An isolated sheet of SnWS4 (Pmmn, No. 59) (number of layers: 1) was studied in DFT-HSE06 (remark: doubtful: it includes the strain energy of another functional's geometry), where its formation energy equals -0.28 eV/atom. Within DFT-PBEsol, Al2Ru3TaTi4 (P4mm, No. 99) is found to have a density of states within about 0.4 eV of the Fermi level of 0.881 states/eV per atom. Within PET-OMAD-S (machine-learned potential), Ga6Ir4Y (I-42m, No. 121) is found to have a volume of 17.7 Å³/atom. Within DFT-r2SCAN, Au at the Pd position (Au(Pd)) in Pd3Ba4 (I-43d, No. 220) (sublattice concentration 1/12) is found to have a lattice constant a of 9.831 Å, a mean distance from the doped site to its 4 nearest neighbours of 3.259 Å and a change in volume per atom of 0.740 %.